Crystal, Symmetry, System, Functional, Remark, Result, measured
Ag2Zn3F8, C2/m, Al_Zn defect, a hydrogen-like model (on r²SCAN's band mass), a hydrogen-like estimate, "HSE06 donor charge transition level below the conduction band minimum 0.12 eV; min(ET − EV, EC − ET) for the deepest defect level in HSE06 0.12 eV", -
Ho5CuS4, C2/m, -, r²SCAN, -, E_f -1.9 eV per atom, -
Zn2SnSiN4, Pc, -, HSE06, -, "calculated smallest direct band-gap energy Eg,dir 2.98 eV", -
Zr8C3N2, C2/m, H_i defect, r²SCAN, -, binding energy (BE) of one additional H atom 0.77 eV; relaxation volume of one H interstitial -1.4 Å^3; total magnetic moment of the cell with one extra H atom relative to the pristine cell 0.00 μB, -
cubic perovskite SrNbO3, Pm-3m, -, r²SCAN+rVV10, -, net spin moment 0.0 μ_B/atom, -
SrRhBi, Pnma, -, r²SCAN, -, net spin moment 0.0 μ_B/atom, -
Ba4Bi2O, I4mm, -, HSE06, -, "calculated smallest direct band-gap energy Eg,dir 1.07 eV; calculated Eg (with SOC) 0.49 eV", -
Ag3BiTe4, P2/m, -, r²SCAN+rVV10, -, E_f -0.1 eV per atom, -
TaSe3, P2_1/m, -, r²SCAN+rVV10, -, elastic shear modulus 27 GPa; elastic modulus (E) 69 GPa, -
SrGe7P10, P1, -, PBEsol, -, net spin moment 0.0 μ_B/atom, -
AgCuAl2Te4, I-4, -, HSE06, -, "calculated smallest direct band-gap energy Eg,dir 2.13 eV; calculated Eg (with SOC) 1.91 eV", -
orthorhombic Lu2W3O12, -, compare: mixture, LDA against the same mixture relaxed again, -, formation energy with respect to competing phases (LDA) 92 meV/atom, -
hexagonal CuSe, -, -, r²SCAN, -, crystal density 5.95 g/cm3; formation energy ΔEcp relative to the most competing phases 22 meV/atom; atomization energy per atom 3.39 eV per atom; N(EF) 0.29 per eV per atom, "density 6.12 g/cm³ (klockmannite, calculated from X-ray cell), cohesive energy 603 kJ/mol (heats of formation)"
La3B6C2N, C2/m, -, r²SCAN, -, E_f -0.7 eV per atom, -
ScTi2N2, Immm, -, r²SCAN, -, surface energy of the most stable facet and termination in the N-rich limit 1.60 J m-2; work function of the most stable termination of the lowest-energy surface in the N-rich limit 3.05 eV, -
Ni2N, P4/mmm, -, r²SCAN, -, mean atomic volume 9 Å^3/atom, -
PbCuAsS3, Pmn21, (021) surface, r²SCAN+rVV10, may be polar, surface energy 0.5 J m-2, -
La3NiZn3, Imm2, -, r²SCAN, -, average vacancy-set energy 0.85 eV, -
MnSbSe4, C2/m, -, r²SCAN+rVV10, -, calculated bandgap 0.0 eV, -
Sr6Cu3N5, P42mc, interstitial Ni, r²SCAN, -, binding energy (BE) of one additional Ni atom -1.23 eV; relaxation volume of one Ni interstitial 20.0 Å^3; total magnetic moment of the cell with one extra Ni atom relative to the pristine cell 0.00 μB, -
CuSbS, Pnma, -, r²SCAN, -, crystal density 5.36 g/cm3; formation energy ΔEcp relative to the most competing phases 39 meV/atom; atomization energy per atom 3.33 eV per atom; N(EF) 0.01 per eV per atom, -
Ta4Nb5W2, P-1, -, r²SCAN, -, crystal density 13.38 g/cm3; formation energy ΔEcp relative to the most competing phases 26 meV/atom; atomization energy per atom 7.28 eV per atom; N(EF) 1.09 per eV per atom, -
Sr2FeTaO6(10-1) surface, P2_1/c, -, r²SCAN+U, -, surface energy 1.4 J m-2, -
Bi8In4TaNb3O28, P2/m, -, HSE06, -, calculated Eg (with SOC) 2.76 eV; crystal density 8.39 g/cm3; formation energy ΔEcp relative to the most competing phases 65 meV/atom, -